First-principles data

At the DFT (LDA) level, Cd$_6$TeSe$_5$ [P1] (remark: doubtful: it includes the strain energy of another functional's geometry) shows a ΔE$_f$ of -0.4 eV/atom.

At the DFT (LDA) level, the Ge$_\text{Si}$ defect (site 4 of 4) in IrPt$_2$PdSi$_4$ [Pm] (Ge doping level: 12.5%) shows a density of states N(E) averaged over approximately E$_F$ ± 0.4 eV of 0.247 states/eV per atom.